Simulation summary

| Compound | Space group | Theory | Remark | E_f [eV/atom] |
|---|---|---|---|---|
| B1 Zr2 | R-3m | r2SCAN+rVV10+SOC | - | -0.52 |
| Cd1 Cu1 Pt2 | P4mm | PET-OMAD-S (machine-learned potential) | - | -0.10 |
| O2 Y1 Zr1 | P4/mmm | LDA | - | -3.01 |
| F6 Nb1 V1 | I4/mmm | AM05 | doubtful: it includes the strain energy of another functional's geometry | -2.74 |
| Br4 I2 In1 Na1 Sr2 | P1 | PBEsol+D3 | doubtful: it includes the strain energy of another functional's geometry | -1.81 |
| Cu3SnTe4 | I-42m | PBEsol | - | -0.10 |
| Mo1 Ni2 Ru2 | I4mm | r2SCAN | - | 0.17 |
| Si5 Sn1 | Imm2 | PBEsol | - | 0.07 |
| Ir1 Na2 Ni1 | R3m | rVV10 | - | 0.30 |
| Au2 Cs1 H6 Rb1 | I-4m2 | optPBE-vdW | - | -0.22 |
| Hf1 N3 Sc2 | I4/mmm | r2SCAN | - | -2.17 |
| As1 Li1 Sr1 | P4/nmm | PBEsol | - | -1.03 |
| In1 Pt2 Sn1 | P4/mmm | PBEsol | - | -0.32 |
| Cd1 Ni4 Sc1 | F-43m | r2SCAN+rVV10 | - | -0.35 |
| Ca1 O6 Si1 Te1 | P-6c2 | r2SCAN+D3(BJ)-ATM | - | -2.34 |
| Ir7 Ta1 | Fm-3m | rSCAN | - | -0.32 |
| Cd1 Cl2 H2 O2 Zn1 | P3m1 | r2SCAN | - | -1.27 |
| Au3 P1 Y1 | P4mm | PBEsol | - | -0.55 |
| ScNbGa | P4/nmm | LDA | doubtful: it includes the strain energy of another functional's geometry | -0.43 |
| Mo3 Nb1 | P4₂/mmc | HSE06 | - | 0.10 |
| Hf1 N1 V2 | P4/nmm | WC | doubtful: it includes the strain energy of another functional's geometry | -1.09 |
| ZrZnGa2 | P4/mmm | PBEsol | - | -0.54 |
| Al2 Ga1 N1 P2 | Imm2 | PET-OMat-S (machine-learned potential) | - | -0.51 |
| Au2 Ca1 Si1 | R-3m | BEEF-vdW | - | -0.38 |